Computed values

We ran DFT (r2SCAN) on CrSnO4 (Cmmm, orthorhombic) and found that its total magnetic moment per atom is 0.33 μB per atom.